According to DFT-PBEsol, La on Si's site in 4H-SiC (space group P63mc) (4H polytype, quasi-cubic (k) Si site, neutral, 1 unpaired electron) (remark: from a small supercell, whose images affect the defect strongly; the force constants are rough; sensitive to a small gap between the defect's levels) has an on-site force constant of La along the softest direction of 14.9 eV/Å², an on-site force constant of La along the intermediate principal axis of 16.3 eV/Å² and an on-site force constant of La along the stiffest direction of 19.4 eV/Å².